{"formula": "PdNb2S4Se2", "sg": "C2/m", "case": "sheet, 1 layer", "xc": "r2SCAN+D3(BJ)-ATM", "cleavage energy [J/m²]": 0.33}
{"formula": "Ca6CuPd2Au3", "sg": "Cmmm", "xc": "r2SCAN", "formation energy [eV per atom]": -0.64}
{"formula": "NaAu3TiTe4", "sg": "P-43m", "xc": "r2SCAN", "formation energy [eV per atom]": -0.48}
{"formula": "Sc2CuGe2", "sg": "C2/m", "xc": "HSE06", "density of states within about 0.4 eV of the Fermi level [states/eV per atom]": 0.435}
{"formula": "In3BiTe4", "sg": "I4/mmm", "case": "(1 0 0)-oriented surface, 9.4 Å thin film", "xc": "r2SCAN", "density of states within about 0.2 eV of the Fermi level [states/eV per atom]": 0.547}
{"formula": "RuNbO4", "sg": "I41md", "case": "(1 1 0)-oriented surface, 7.2 Å thin film", "xc": "r2SCAN", "mean distance to the nearest neighbour [Å]": 1.909, "distance between the film's outermost nuclei [Å]": 6.861, "shortest distance between two atoms [Å]": 1.835}
{"formula": "U3Pd2PtIn3", "sg": "P-6", "xc": "r2SCAN", "formation energy [eV per atom]": -0.59}
{"formula": "BeZnS2", "sg": "Pmn21", "case": "(0 1 0)-oriented surface, 7.2 Å thin film", "xc": "GLLB-SC", "theoretical band gap [eV]": 5.18}
{"formula": "ordered ScTa0.5Nb0.5O4", "sg": "C2", "case": "neutral Va_O (site 2 of 4), pure-element reservoirs, 24-atom supercell", "xc": "PBEsol", "formation energy [eV]": 5.73}
{"formula": "Sr5Al5Sn", "sg": "P-6m2", "case": "Pb_Al (3-fold site), 1-in-20 replacement", "xc": "OFR2", "density of states within about 0.4 eV of the Fermi level [states/eV per atom]": 0.354}
{"formula": "Fe6Co5Ni", "sg": "P-3m1", "case": "(10-10)-oriented surface, 3.4 Å thin film", "xc": "HSE06", "work function [eV]": 4.04}
{"formula": "Li2SrAsH", "sg": "Cmcm", "case": "(1 0 0)-oriented surface, 6.3 Å thin film", "xc": "r2SCAN", "surface energy [J/m²]": 0.74}
{"formula": "thortveitite (scandium disilicate)", "case": "Cu_Si, Cu doping level: 16.7%", "xc": "PBEsol+SOC", "net spin moment of the cell [μB]": 2.993, "largest spin moment on one atom [μB]": 1.038, "largest orbital moment on one atom, in size [μB]": 0.087}
{"formula": "HgZnSe2", "sg": "I-42d", "case": "Ga substituting for Zn, 1 in 8", "xc": "r2SCAN+D3(BJ)", "substitution energy [eV]": 0.87}
{"formula": "Ga2GeBi", "sg": "I-42d", "case": "(1 1 0)-oriented surface, 8.5 Å thin film", "xc": "HISS", "work function [eV]": 4.03}
{"formula": "NiNbO4", "sg": "C2/m", "case": "(001) surface, 12.2 Å film", "xc": "PBEsol+DMFT", "largest lasting moment of a d shell in the paramagnet [μB]": 1.334, "largest instantaneous moment of a d shell [μB]": 1.592}